Calculated properties

Task: estimate the DFT-r2SCAN result for AsMgNa (P4/nmm, #129).
Answer: energy given off on taking up O2 9.20 eV per molecule and mass that the first step takes up as O2 13.1 %

Task: estimate the DFT-r2SCAN result for Ag3AsSe3 (R3c, #161) (remark: the crystal is unstable).
Answer: energy given off on taking up O2 3.81 eV per molecule